First-principles data

Task: estimate the HSE06 + spin-orbit coupling result for tetragonal bismuth oxyiodide in P4/nmm.
Answer: undoped Seebeck coefficient at 900 K -551 μV/K

Task: estimate the r2SCAN result for LaIrGa2Al4 in P4/mmm.
Answer: magnitude of e²qQ/h at the Ir site 148 MHz and highest-frequency Ir NQR line 74.2 MHz

Task: estimate the GW (G0W0@r2SCAN) result for monoclinic La3O3Sb in C2/m.
Answer: calculated electronic band gap 1.6 eV

Q: What does HSE06 + spin-orbit coupling give for electrons in BaLaMgSbO6 in F-43m?
A: The peak relaxation-time-normalized power factor at 300 K is 7.2 ×10¹⁰ W/(m K² s) and the peak relaxation-time-normalized power factor at 600 K is 22 ×10¹⁰ W/(m K² s).

Q: What does r2SCAN+U give for monoclinic CoIrO6Sr3 in C2/c?
A: The magnitude of e²qQ/h at the Ir site is 584 MHz and the highest-frequency Ir NQR line is 301 MHz.

Task: estimate the r2SCAN with HSE06 band edges result for chlorine at the oxygen position in monoclinic GeO4Ti in P2_1/c (Wyckoff position 4e (0.35, 0.7, 0.66), at the chemical potential limit most favorable to the defect) (remark: further charges may be stable).
Answer: E_f(q = +1, EF = E_VBM) -0.15 eV

Task: estimate the r2SCAN result for orthorhombic CoV5 in Cmmm.
Answer: Young modulus 190 GPa and A^U 0.46

Q: What does r2SCAN+rVV10 with HSE06 band edges give for a chalcopyrite MgGeP2(101)/chalcopyrite MgGeAs2(101) heterostructure, lattice match 2 (remark: this method missed its lab check)?
A: The VBO (MgGeP2 − MgGeAs2) is -0.59 eV and the CBO (MgGeP2 − MgGeAs2) is -0.02 eV.

Q: What does HSE06 + spin-orbit coupling give for negative charge carriers (e⁻) in jervisite (NaO6ScSi2) (remark: The electrons are so heavy that they may hop rather than move in bands, which the calculation assumes)?
A: The S (300 K, doping 1e+18 cm⁻³) is -751 μV/K, the S (300 K, doping 1e+19 cm⁻³) is -553 μV/K, the S (300 K, doping 1e+20 cm⁻³) is -356 μV/K and the S (300 K, doping 1e+21 cm⁻³) is -171 μV/K.

Task: estimate the r2SCAN result for tetragonal Ga6IrSr in P4/mmm.
Answer: magnitude of e²qQ/h at the Ir site 73.6 MHz and highest-frequency Ir NQR line 36.8 MHz

Q: What does r2SCAN with HSE06 band edges give for a titanium antisite on the magnesium site in geikielite (magnesium titanate) in R-3 (at the defect's most favorable μ limit) (remark: further charges may be stable)?
A: The E_f(q = 0, EF = E_VBM) is 0.39 eV.

Q: What does r2SCAN give for azurite (Cu3(CO3)2(OH)2) (calculated at 300 K)?
A: The κ_lat (a axis) is 4.5 W/(m·K), the b-axis lattice thermal conductivity is 4.2 W/(m·K) and the κL,c is 4.4 W/(m·K).

Task: estimate the r2SCAN result for rhombohedral LaY2Zr in R3m.
Answer: Vzz at the La nucleus -10.9 ×10²¹ V/m², lanthanum electric field gradient (EFG) asymmetry parameter 0.00, magnitude of e²qQ/h at the La site 54.1 MHz, highest-frequency La NQR line 11.6 MHz, Vzz at the Zr nucleus 9.53 ×10²¹ V/m² and zirconium electric field gradient (EFG) asymmetry parameter 0.00

Task: estimate the r2SCAN result for Ca2BiF2 in I4/mmm.
Answer: luminous transmittance of a 10 nm thick film 81 %

Q: What does r2SCAN give for orthorhombic B5F3O7Pb in Cmc2_1 (calculated at 300 K)?
A: The phonon frequency at 50% of cumulative κ_lat (grain size 100 nm) is 142 cm-1.

Task: estimate the r2SCAN + spin-orbit coupling result for CrFe2Pd8 in C2/m.
Answer: Cr orbital magnetic moment (spin quantization axis along b) 0.013 μB, Fe orbital magnetic moment (spin quantization axis along b) 0.059 μB, m_orb(Cr) for M ∥ [0.06 0 1] 0.009 μB and m_orb(Fe) for M ∥ [0.06 0 1] 0.061 μB